DFT results

Compound & Theory & Remark & Result \\
\hline
Σ9 (221)[1-10] symmetric tilt grain boundary in bcc Nb & r2SCAN & this method missed its lab check & E_GB 1.252 J m-2; interfacial excess volume per unit area 0.09 Å \\
(122) twin interface in monoclinic HfO2 & r2SCAN & not checked against measurements & E_GB 1.321 J m-2; grain boundary excess volume per unit area 0.06 Å \\